Simulation summary

crystal & system & functional & remark & result \\
\hline
α-cristobalite SiO₂(101) with 4.9 ≡Si-OH per nm² (one OH per surface Si bearing it) & etch step (*O)SiF3 + H2O(g) → *OH + SiF3(OH)(g) (H2O breaking the last Si-O back bond; once the site has reacted with 2 HF), 1.63 nm² cell & transition-state theory on ωB97M-V//r²SCAN+rVV10 & r2SCAN+rVV10 missed its lab check on barriers & log10 of the rate of crossing the barrier in s⁻¹ (from the gas at 1 Torr, per free site, 25 °C) -11.0; log10 of the rate of crossing the barrier in s⁻¹ (from the gas at 1 Torr, per free site, 250 °C) -5.6; log10 of the rate of crossing the barrier in s⁻¹ (from the gas at 1 Torr, per free site, 600 °C) -2.6; log10 of the rate constant of crossing the barrier in s⁻¹ (from the adsorbed state, 25 °C) -9.2; log10 of the rate constant of crossing the barrier in s⁻¹ (from the adsorbed state, 250 °C) 0.1; log10 of the rate constant of crossing the barrier in s⁻¹ (from the adsorbed state, 600 °C) 5.1 \\
wurtzite GaN containing 8.33 at.% ytterbium relative to total cations & stress-free, one quasi-random Ga44Yb4N48 cell & PBEsol & not checked against measurements & lattice constant a 3.229 Å; lattice constant c 5.215 Å \\
c-Si (Fd-3m) at a substitutional Al doping level of 9.2×10²⁰ cm⁻³ (atomic fraction 1.85%) & periodic array of neutral dopants, at the undoped r2SCAN lattice, no spin-orbit coupling & HSE06 on r²SCAN geometries & not checked against measurements & shift on doping of the lowest level into which the valence band edge splits -0.582 eV; spectral weight of the lowest level into which the valence band edge splits 11 %; shift on doping of the second-lowest level into which the valence band edge splits 0.208 eV; spectral weight of the second-lowest level into which the valence band edge splits 88 % \\
single Ni atom on suspended h-BN monolayer with a tetravacancy centred on one N whose 6 edge atoms are each terminated by one H & - & r²SCAN+rVV10 & not checked against measurements; a trap on the path costs more to leave & barrier to pass through the sheet from where it lands 0.76 eV \\
outward diffusion of N at the Si-terminated hexagonal MoSi2(10-11) surface & 1.4 N atoms/nm², from its most stable site up to 2.15 Å deep to that on the surface & r²SCAN+rVV10 on rescaled rev-vdW-DF2 geometries & not checked against measurements & overall barrier (without zero-point energy) 0.16 eV \\
amorphous InGaZnO4 (cooled at 3 K/ps) & O atom (bonded to 1 In, 1 Ga and 2 Zn; 2.94 Å from the defect) at an O vacancy (charge 0; the missing O was bonded to 2 Ga and 1 Zn; nearest metals Zn at 1.4 Å, Ga at 1.6 Å, Ga at 2.6 Å, Ga at 3.2 Å and Zn at 3.5 Å) & HSE06 on r²SCAN geometries & such values missed their lab check; a learned potential made the glass & quadrupole coupling C_Q of ¹⁷O -2.53 MHz \\
monoclinic ZrO₂ & sodium in an interstitial position (Naᵢ) & HSE06 & a lower state may be missing; this method missed its lab check on levels & emission width at 300 K (hole capture at charge 0) 0.61 eV \\
non-crystalline Al₂O₃ carrying 7.2 fluorine atoms per nm² of surface & surface Al atom (bonded to F and 3 O; 1.6 Å below the adsorbate-free surface's top heavy atom) beside intact adsorbed H2O, coverage 0.90 per nm² & r²SCAN on r²SCAN+rVV10 geometries & one small patch, and a learned potential made the glass; the surface is metastable, as it has a lower form; a bond of the surface opens & Bader charge of Al (ground state) 2.49 e; Bader charge of Al (with the core hole, counting its charge) 2.95 e \\